Calculated properties

According to r²SCAN, TbCuPb (No. 186) has a D(E_F) with spin-orbit interaction of 0.12 per eV per atom.
According to r²SCAN, Cm4Rh3Cu (No. 25) has a D(E_F) with spin-orbit interaction of 0.62 per eV per atom.
At the r²SCAN level, Ni9Al2Sn (No. 123) shows a D(E_F) with spin-orbit interaction of 0.59 per eV per atom.
According to r²SCAN, Zr2IrCu (No. 225) has a D(E_F) with spin-orbit interaction of 0.82 per eV per atom and a cohesive energy with SOC of 5.92 eV/atom.
According to r²SCAN, SrPtCuAl5 (No. 44) has a D(E_F) with spin-orbit interaction of 0.26 per eV per atom.
At the r²SCAN level, PtCuAu2 (No. 123) shows a D(E_F) with spin-orbit interaction of 0.49 per eV per atom.
At the r²SCAN level, IrGa2Al (No. 63) shows a D(E_F) with spin-orbit interaction of 0.33 per eV per atom.
According to r²SCAN, HfZr2Ni3PdAs4 (No. 6) has a D(E_F) with spin-orbit interaction of 0.14 per eV per atom.